DFT results

r2SCAN run on 3C-carborundum in #216, Cr_C finished: nearest-neighbour Cr–C distance, charge state +3 = 1.94 Å, Cr off-site displacement, q = +3 = 1.71 Å, nearest-neighbour Cr–C distance, charge state +2 = 2.00 Å, Cr off-site displacement, q = +2 = 1.57 Å, nearest-neighbour Cr–C distance, charge state +1 = 2.13 Å, Cr off-site displacement, q = +1 = 1.38 Å